PBEsol run on (101) surface of α-cristobalite SiO₂ with 4.9 Q³ silanols/nm², band of the C-C stretch of CH bonded to two C and Hf (the higher in wavenumber of 2 such; 2 modes per cell) at the reacting site before the step O-Hf(C5H5)(OH)2* + H2O → O-Hf(OH)3* + CpH (earlier: HfCp(NMe2)3 binds at O-H and loses NMe2 as HNMe2, then H2O replaces the grafted group's NMe2 with OH, releasing HNMe2 (twice)), cell covering 1.6 square nanometres (remark: not checked against measurements) finished: infrared intensity (per cell, field normal to the surface) = 0.0 km/mol